DFT results

cubic (3C) carbon 10 microns thick at a doping level of 1 x 10^16 cm^-3
functional: VASP (mBJ)
remark: an upper limit
log10 of the tunnelling current at breakdown: -20 A/cm²

10-micrometer layer of the 2H polytype of SiC with 5 × 10¹⁶ dopant atoms/cm³
functional: VASP (PBE)
remark: an upper limit
log10 of the tunnelling current at breakdown: -20 A/cm²